First-principles data

* interstitial Ge in a-SiCN:H with 39 at.% H, Fermi level at the middle of the band gap: r²SCAN (remark: not checked against measurements; the glass is a bond-switching model; no lower charge was tried) energetically favoured charge state 0.00 e
* gas-phase dissociative electron attachment e⁻ + HfCpH → HfH⁻ + Cp: ωB97M-V//ωB97X-D3(BJ) (remark: not checked against measurements; a ground state's spin is unsure; spin-contaminated; a structure keeps a stray imaginary mode) thermodynamic threshold (T = 0 K) 4.32 eV
* a-In–Ga–Zn–O with cation ratio In:Ga:Zn = 1:4:1, O atom (bonded to 1 In and 2 Ga; to 1 In and 1 Ga without the defect; 2.62 Å from the defect) at interstitial H (charge -1; as H on metal; nearest metals Ga at 1.6 Å, Ga at 2.5 Å, In at 2.7 Å, Ga at 2.9 Å and Ga at 3.4 Å): r²SCAN (remark: not checked against measurements; a learned potential made the glass; usually not the lowest form at this charge; without the cell's charged background, about 0.2 eV higher per unit of positive charge; with the core hole its sign may differ) O 1s binding energy shift without final-state effects, relative to the O average in the defect-free film -0.61 eV, initial-state contribution to the O 1s binding energy shift, referenced to the same atom with no defect present 0.14 eV
* free-standing (-111) slab of monoclinic (P21/c) Hf0.5Zr0.5O2 with 5 cation layers, alternately stacked Hf and Zr planes, NH replacing O at a coverage of 2 per 44 Å² cell on each face: r2SCAN+rVV10 (remark: not checked against measurements; sensitive to the arrangement of H; the k-mesh can miss a band edge) ionization energy averaged over both surfaces 5.56 eV, E_vac − E_CBM averaged over both faces 1.76 eV, calculated E_gap (counting any surface states) 3.8 eV
* Σ5 (310)[001] symmetric tilt CSL boundary in L1₂ Al3Sc with Sc substituted by Ti, solute at its minimum-energy site, area per solute 1.06 nm²: r²SCAN minimum Ti-Al distance from the solute 2.77 angstrom, minimum Ti-Sc distance from the solute 3.43 angstrom, Ti solute charge from Bader analysis 0.89 e, Voronoi volume VV of solute Ti 16.6 Å^3
* Hf(NEt2)4 adsorbed on amorphous Si3N4 with 4.3 NH2 and 4.3 NH per nm², molecularly adsorbed at 0.43 per nm²: r2SCAN+rVV10 (remark: one small patch, and a learned potential made the glass; the surface is metastable, as it has a lower form) net QTAIM charge of the adsorbate 0.00 e, vacuum level shift upon adsorption 0.07 eV
* bare Ru(0001), reaction [C6H17N2Si]* + RuCpEt(CO)2 → [C6H17N2Si]Ru(C5H5)Et(CO)* + CO (RuCpEt(CO)2 = dicarbonyl(cyclopentadienyl)(ethyl)ruthenium) at a full inhibitor layer of bis(dimethylamino)dimethylsilane (bound by SiMe2(NMe2)2 → SiC6H17N2* + ½ H2; 1.9 per nm²), 1.57 nm² cell, gas at 10 Pa: transition-state theory on rev-vdW-DF2//r2SCAN+rVV10 (remark: not checked against measurements; an unconfirmed saddle; with estimated vibrations) log10 of the site-normalized net reaction rate in s⁻¹ at 150 °C, with competing channels neglected -24.5, log10 of the site-normalized net reaction rate in s⁻¹ at 250 °C, with competing channels neglected -20.4, log10 of the site-normalized net reaction rate in s⁻¹ at 350 °C, with competing channels neglected -17.6
* CHCCHCHCHC* on Cu(111): optB88-vdW//rev-vdW-DF2 (remark: the same calculation in rev-vdW-DF2 missed its lab check) ΔEf [CH4(g)/H2(g) reference] 8.75 eV
* aqueous-phase HF attack on a GeH(GeH3)2–H cluster representing germanium with cleavage of the Ge–H bond, 4 additional explicit water molecules, 1 M etchant, direct pathway without adduct formation: LC-ωPBE-D3(BJ)/SMD//B3LYP-D4 (remark: this method missed its lab check; ωB97M-V's barriers for Ge and SiGe are far above those from measured etch rates) ΔG‡ at 25 °C (maximum rise in G from the reactants or any prior minimum) 145.5 kJ/mol, log10 of the pseudo-first-order Eyring rate constant per bond in s⁻¹ at 25 °C and 1 mol/L etchant -12.7
* a-InGaZnO4 (cooling rate 3 K/ps), nearest metal to an H on metal at an O vacancy holding two H (charge +2): LAK ΔSCF on r2SCAN geometries (remark: not checked against measurements; a learned potential made the glass; some sites include a lasting rearrangement of the glass) 1σ width of the Ga 2p core-level shift (CLS) distribution for the 5 sites where that species is Ga 0.20 eV
* gas-phase dissociative ionization e⁻ + ZrPhCl3 → ZrCl3 + Ph⁺ + 2 e⁻: B2GP-PLYP-D3(BJ)//ωB97X-D3(BJ) (remark: not checked against measurements) thermodynamic threshold (T = 0 K) 11.76 eV
* monoclinic ZrO2(010) between TiN(001) electrodes, Ti atom (bonded to 6 N at 2.09 to 2.15 Å; 4.2 Å into the electrode from the electrode's outer plane) in a stack: PBEsol ΔSCF on r2SCAN geometries (remark: atoms' shifts narrowly missed their lab check; one small model of the interface; the stack has a lower, rebuilt form; the stack's own moments are left out) binding energy of the titanium 2p3/2 core level from the Fermi energy, calibrated using one experimental line 455.55 eV, Ti 2p chemical shift from the mean binding energy in the electrode interior 0.00 eV, initial-state ΔBE(Ti 2p) vs. mean line in the electrode interior 0.00 eV, final-state (screening) contribution to the Ti 2p binding-energy shift, referenced to the electrode-interior average 0.00 eV
* a-In–Ga–Zn–O with cation ratio In:Ga:Zn = 4:1:1, Ga atom (bonded to 4 O; to 5 O without the defect; 2.38 Å from the defect) at an O vacancy holding two H (charge +2; as one H on metal and a hydroxyl; the missing O was bonded to 3 In and 1 Ga; nearest metals In at 2.2 Å, In at 2.2 Å, In at 2.3 Å, Ga at 2.4 Å and In at 3.1 Å): LAK on r2SCAN geometries (remark: such values missed their lab check; a learned potential made the glass; the sign means little, as η is near 1) ⁷¹Ga quadrupolar coupling constant C_Q 13.1 MHz
* V_O in amorphous In-Ga-Zn-O (In:Ga:Zn = 1:3:6 at. ratio), simulation cell of 154 atoms, sample ID 2: HISS (remark: a learned potential made the glass; not checked against measurements; corrected for the glass's own relaxation) energy of the conduction band minimum relative to the (+2/0) transition level, between each charge state's most favourable site -0.04 eV
* cubic Y2O3 (Ia-3), interstitial As, in the lowest form on its migration path: GGA-PBEsol (remark: a rival form or path lies close; not checked against measurements) trace of the relaxation volume tensor for q = -1, EF at the VBM 24.6 Å^3, relaxation volume for q = -1, EF at the CBM 20.5 Å^3
* a-HfO2 (6.7 OH/nm²), reaction OH* + HCOOH → O2CH* + H2O, cell footprint 1.19 nm², gas pressure set to 10 Pa: transition-state theory on rev-vdW-DF2//r2SCAN+rVV10 (remark: not checked against measurements; an upper limit; one patch of a glass that a learned potential made) Arrhenius activation energy for product desorption into the gas phase at 250 °C 0.92 eV, lg(k_des/s⁻¹) for gaseous product desorption, T = 250 °C 8.1